r2SCAN + Boltzmann transport with a constant relaxation time gives hexagonal Ir3Zr5 (P63/mcm, hexagonal) (cell and coordinates from the r²SCAN meta-GGA) (remark: this method missed its lab check on Hall coefficients for a constant mean free path; so anisotropic that a polycrystal's value can lie far from the mean) an ordinary low-field Hall coefficient R_H for B ∥ a at 295 K (negative for electrons) of 0.129 ×10⁻¹⁰ m³/C, a low-field ordinary Hall coefficient R_H at 295 K for B ∥ c of -29.2 ×10⁻¹⁰ m³/C and a directionally averaged low-field Hall coefficient R_0 at T = 295 K of -9.65 ×10⁻¹⁰ m³/C.

HSE06 + Boltzmann transport with a constant relaxation time predicts that cubic Laves phase Ir2Lu (cell and coordinates from the r²SCAN meta-GGA) (remark: the same calculation in r2SCAN missed its lab check on Hall coefficients for a constant mean free path; the mean Hall coefficient's sign depends on the scattering that is assumed) has an ordinary R_H at 295 K (low-field limit, negative if electron-like) of -2.77 ×10⁻¹⁰ m³/C.

r2SCAN with spin–orbit coupling + Boltzmann transport with a constant mean free path predicts that orthorhombic Ga8Ir3Lu3 (Immm, orthorhombic) (crystal structure from r²SCAN, cell edges a, b, c in order of increasing length) (remark: the same calculation in r2SCAN missed its lab check; the mean Hall coefficient's sign depends on the scattering that is assumed; so anisotropic that a polycrystal's value can lie far from the mean) has an ordinary low-field Hall coefficient R_H for B ∥ a at 295 K (negative for electrons) of -7.91 ×10⁻¹⁰ m³/C, a low-field ordinary Hall constant at 295 K for a field applied along the b direction (positive if hole-like) of 4.13 ×10⁻¹⁰ m³/C, a low-field ordinary Hall coefficient R_H at 295 K for B ∥ c of 1.19 ×10⁻¹⁰ m³/C and a directionally averaged low-field Hall coefficient R_0 at T = 295 K of -0.862 ×10⁻¹⁰ m³/C.

HSE06 + Boltzmann transport with a constant mean free path predicts that LaRuSi (P4/nmm) (r2SCAN structure) (remark: the same calculation in r2SCAN missed its lab check; a component's sign depends on the scattering that is assumed) has an ordinary low-field Hall coefficient R_H for B ∥ a at 295 K (negative for electrons) of 1.13 ×10⁻¹⁰ m³/C, a low-field ordinary Hall coefficient R_H at 295 K for B ∥ c of 3.19 ×10⁻¹⁰ m³/C and a directionally averaged low-field Hall coefficient R_0 at T = 295 K of 1.82 ×10⁻¹⁰ m³/C.

PBEsol + Boltzmann transport with a constant mean free path predicts that buckhornite (AuBiPb2Te2S3) (relaxed using the r2SCAN functional, a the shortest axis and b the longest) (remark: the same calculation in r2SCAN missed its lab check; without dispersion, so weakly bound layers or chains may lie too far apart; so anisotropic that a polycrystal's value can lie far from the mean; numerically unsure, as it hardly conducts in one direction) has an ordinary low-field Hall coefficient R_H for B ∥ a at 295 K (negative for electrons) of 3.54 ×10⁻¹⁰ m³/C, a low-field ordinary Hall constant at 295 K for a field applied along the b direction (positive if hole-like) of 14.8 ×10⁻¹⁰ m³/C, a low-field ordinary Hall coefficient R_H at 295 K for B ∥ c of -19.6 ×10⁻¹⁰ m³/C and a directionally averaged low-field Hall coefficient R_0 at T = 295 K of -0.435 ×10⁻¹⁰ m³/C.

r2SCAN + Boltzmann transport with a constant relaxation time gives monoclinic Cd2Ba3Sb4 (C2/m, monoclinic) (r²SCAN geometry, b < c < a setting) (remark: this method missed its lab check on Hall coefficients for a constant mean free path; without dispersion, so weakly bound layers or chains may lie too far apart; its Fermi surface is small, so slight doping could change this greatly; so anisotropic that a polycrystal's value can lie far from the mean) a directionally averaged low-field Hall coefficient R_0 at T = 295 K of 87.8 ×10⁻¹⁰ m³/C.

LAK + Boltzmann transport with a constant mean free path predicts that orthorhombic NiYC2 (Amm2, orthorhombic) (crystal structure from r²SCAN, cell edges a, b, c in order of increasing length) (remark: the same calculation in r2SCAN missed its lab check; the lattice has imaginary phonons at 295 K in one or more functionals; a component's sign depends on the scattering that is assumed; so anisotropic that a polycrystal's value can lie far from the mean) has an ordinary low-field Hall coefficient R_H for B ∥ a at 295 K (negative for electrons) of 18.2 ×10⁻¹⁰ m³/C, a low-field ordinary Hall constant at 295 K for a field applied along the b direction (positive if hole-like) of -2.25 ×10⁻¹⁰ m³/C, a low-field ordinary Hall coefficient R_H at 295 K for B ∥ c of -0.861 ×10⁻¹⁰ m³/C and a directionally averaged low-field Hall coefficient R_0 at T = 295 K of 5.04 ×10⁻¹⁰ m³/C.

HSE06 + Boltzmann transport with a constant relaxation time predicts that monoclinic PdTa2Se6 (C2/m, monoclinic) (r²SCAN geometry, b < c < a setting) (remark: the same calculation in r2SCAN missed its lab check on Hall coefficients for a constant mean free path; without dispersion, so weakly bound layers or chains may lie too far apart; the mean Hall coefficient's sign depends on the scattering that is assumed; so anisotropic that a polycrystal's value can lie far from the mean; numerically unsure, as it hardly conducts in one direction) has a directionally averaged low-field Hall coefficient R_0 at T = 295 K of -16.5 ×10⁻¹⁰ m³/C.